First-principles data

| Compound | Functional | Remark | Result |
|---|---|---|---|
| surface dissociation step H2(ad) → 2 H(ad) on copper(111) | r2SCAN+rVV10//rev-vdW-DF2 | the same calculation in rev-vdW-DF2 missed its lab check | activation barrier relative to the adsorbed reactant 0.33 eV; transition-state energy referenced to the vapor-phase reactant 0.29 eV |
| MoF2(ads) → MoF(ads) + F(ads) on the Mo(111) surface | rev-vdW-DF2 | this method missed its lab check | activation barrier relative to the adsorbed reactant 0.29 eV |
| CCHC* → CHC* + C* on Ru(10-15) | RPBE//rev-vdW-DF2 | - | activation barrier relative to the adsorbed reactant 0.87 eV |
| the reaction SiH2I* → SiHI* + H* on Si-terminated TaSi2(10-12) | optB88-vdW//rev-vdW-DF2 | the same calculation in rev-vdW-DF2 missed its lab check | activation barrier relative to the adsorbed reactant 0.24 eV |